Calculated properties

crystal  case  theory  remark  E_a from the adsorbed reactant [eV]
reaction Ru(acac)(CO)2* → Ru(acac)(CO)* + CO* on Ru(0001)  acac: acetylacetonate  optB88-vdW//rev-vdW-DF2  the same calculation in rev-vdW-DF2 missed its lab check  0.27
reaction Mo(CH2CHCH2)Cp(CO)2* → Mo(CH2CHCH)Cp(CO)2* + H* on Mo(110) precovered with 1.7 CH2CHCH2 per nm²  cell cross-section 1.75 nm^2  optB88-vdW//rev-vdW-DF2  the same calculation in rev-vdW-DF2 missed its lab check on clean surfaces' barriers; an adsorbed state may be short-lived  0.49